Computed values

crystal & case & method & remark & result \\
\hline
gas-phase reaction GaH2(NMe2) → GaH(NMe2) + H & - & PBE0-D3(BJ) & not checked against measurements & bond dissociation energy at 298 K (as an enthalpy) 330.2 kJ mol⁻¹; ΔS_rxn at 298 K and 1 bar 124 J/(mol K) \\
4H-silicon carbide & vacancy-vacancy pair (V_C–V_Si), 4H polytype, charge -1, spin 1/2, on the quasi-cubic site of C and the quasi-cubic site of Si, about Cs symmetry, nucleus: Si with 4 C at 1.80 to 1.92 Å, 4.84 Å from the atom with the most spin, mean of 2 alike & DD-PBE0 on HSE06 geometries & the isotropic part lacks core polarization & isotropic hyperfine interaction with the ²⁹Si nucleus 3.80 MHz; b(²⁹Si) (A∥ = a + 2b) -0.71 MHz \\
Ir(111) with one fcc-bound O atom per four top-layer Ir atoms (2×2 periodicity) & O atom (bonded to N) of intact adsorbed N2O, surface coverage 0.98 nm⁻² & RPBE ΔSCF on r2SCAN+rVV10 geometries & at best metastable, as a reacted form is lower & Fermi-referenced O 1s XPS binding energy calibrated to a single measured peak 533.34 eV \\
surface reaction Al(CH3CH(CH2)CH3)Br(ads) → Al(CH3CH(CH2)CH3)(ads) + Br(ads) on Al3Ta(110) with Al termination & - & harmonic transition-state theory on optB88-vdW//rev-vdW-DF2 & the same calculation in rev-vdW-DF2 missed its lab check on barriers & decadic logarithm of the forward rate coefficient in s⁻¹ at 200 °C 8.6; decadic logarithm of the forward rate coefficient in s⁻¹ at 300 °C 9.3; decadic logarithm of the forward rate coefficient in s⁻¹ at 400 °C 9.8; log10 kb (s⁻¹ per site, unit coverages) at 300 °C 12.5 \\